Simulation summary

Crystal	Case	Functional	Remark	Result
ZrO2 glass	chromium-for-zirconium substitution (Cr_Zr), site-averaged, EF at the VBM, relative to bcc Cr and ω-Zr	r2SCAN	the same calculation in HSE06 failed its lab check; a learned potential made the glass	defect formation energy E_f in the +2 charge state 4.28 eV; defect formation energy E_f in the 0 charge state 5.27 eV; defect formation energy E_f in the -1 charge state 6.71 eV; defect formation energy E_f in the -2 charge state 10.05 eV
Ta2O5 glass	cobalt interstitial (Co_i), site-mean value, electron chemical potential at the VBM, atomic chemical potential from face-centered cubic Co	r2SCAN	the same calculation in HSE06 failed its lab check; a learned potential made the glass	defect formation energy E_f in the +4 charge state -5.59 eV; defect formation energy E_f in the +3 charge state -5.46 eV; defect formation energy E_f in the +2 charge state -4.49 eV; defect formation energy E_f in the +1 charge state -1.55 eV; defect formation energy E_f in the 0 charge state 2.16 eV
amorphous LaAlO3	interstitial Ag, mean over sites, Fermi level at the valence band's top, against fcc Ag	r2SCAN	the same calculation in HSE06 failed its lab check; a learned potential made the glass	defect formation energy E_f in the +3 charge state -0.75 eV
AlN glass	tellurium-for-aluminum substitution (Te_Al), site average, EF = 0 at the valence band edge, reference phases: Te (trigonal), Al (fcc)	r2SCAN	the same calculation in HSE06 failed its lab check in oxides; a learned potential made the glass	defect formation energy E_f in the +3 charge state 5.86 eV
SrTiO3 glass	aluminum interstitial (Al_i), site-mean value, electron chemical potential at the VBM, atomic chemical potential from face-centered cubic Al	r2SCAN	the same calculation in HSE06 failed its lab check; a learned potential made the glass	defect formation energy E_f in the +3 charge state -8.51 eV; defect formation energy E_f in the +2 charge state -5.67 eV; defect formation energy E_f in the +1 charge state -2.55 eV